With DFT-HSE06, we obtain for a neutral Ba vacancy in BaSrZn2 (P4/mmm) (32-atom cell, from the pure elements) (remark: doubtful: it includes the strain energy of another functional's geometry) a defect formation energy of 1.86 eV.

Calculations on CaMgGe (P4/nmm) with BEEF-vdW (remark: doubtful: it includes the strain energy of another functional's geometry) yield an energy of formation of -0.53 eV per atom.

With DFT-HSE06, we obtain for the Rh₅Ni (110) surface (P4/mmm) (film 5.7 angstroms in thickness) (remark: doubtful) a density of states within about 0.2 eV of the Fermi level of 1.004 states/eV per atom.

Calculations on Cu₄I₃Cl (P4̄3m) with DFT-r2SCAN yield an energy of formation of -0.36 eV per atom.

With PET-OMat-S+D3(BJ) (machine-learned potential), we obtain for AlSe (aluminum monoselenide) (R3̄m) a volume of 24.6 Å³ per atom.

Calculations on V_Y⁰ (next to 12 Ni, 1 Pt and 3 Y) in Y₃PtNi₈ (Cm) (supercell of 36 atoms) with MS1 yield a density of states within about 0.4 eV of the Fermi level of 1.025 states/eV per atom.

Calculations on Zn_Ni in hcp nickel (1 out of 36) with PET-OMat-S (machine-learned potential) yield a substitution energy of -0.44 eV.

Calculations on the VRuRhZn (110) surface (F4̄3m) (film 6.3 angstroms in thickness) with DFT-r2SCAN yield a density of states within about 0.2 eV of the Fermi level of 0.856 states/eV per atom.

Calculations on the orthorhombic TlO₄Cl (001) surface (film 7.5 angstroms in thickness) with DFT-HSE06 yield a calculated smallest direct gap of 6.426 eV.

With HSE06+D3(BJ), we obtain for I substituting for Te (6-fold site) in Te4O9 (R-3) (1 in 8) (remark: doubtful: it includes the strain energy of another functional's geometry) a substitution energy of 3.73 eV.

With DFT-HSE06, we obtain for the L21 MnPd₂Sn (110) surface (film 4.5 angstroms in thickness) (remark: doubtful: it includes the strain energy of another functional's geometry) a surface energy of 1.04 J/m².

With DFT-PBEsol, we obtain for a slab model of the (112̄0) surface of MoRuGe (~8 Å thick, indexed on the ordered crystal's axes, outermost Ru replaced by W) a calculated band gap of 0.00 eV.

With DFT-HSE06, we obtain for Zr₂Ni₄AlSb (C2/m) a volume of 15.1 Å³ per atom.

Calculations on F substituting for O in AgCu2O4 (C2/c) (1 in 16) with DFT-r2SCAN yield a substitution energy of -1.43 eV.

With rSCAN, we obtain for ZnGa2SiAs4 (I-42m) a hole mass (harmonic mean over directions) of 0.183 m_e.

With DFT-r2SCAN, we obtain for Y₄RuNi₃ (P4/mmm) a volume of 19.2 Å³ per atom.